crystal & space group & system & theory & result \\
\hline
SiZnZr2 & C2 & point defect Nb_{Zr} (next to 3 Si and 4 Zn), on 1 of 14 sublattice sites & PET-OMat-S (machine-learned potential) & substitution energy 0.61 eV \\
MgTiAu4 & P4/mmm & (110) surface, 9.6 Å film & PBEsol & surface energy 1.17 J/m² \\
SnY6Zn5 & C2/m & point defect In_{Zn} (site 2 of 3), on 1 of 10 sublattice sites & r2SCAN & substitution energy -0.47 eV \\
AuSbSn4 & C2/c & (010) slab, 8.7 Å thick layer & WC & work function 4.50 eV \\